Computed values

Formula	Functional	Remark	Result
Cd2SeTe(001) with a Sc3Si5 overlayer	r²SCAN	-	interface energy -0.76 J/m²
Sc3CoC4 on ZnTe(110)	r2SCAN with HSE06 band edges	this method failed its lab check	electron barrier 0.42 eV; hole barrier 1.54 eV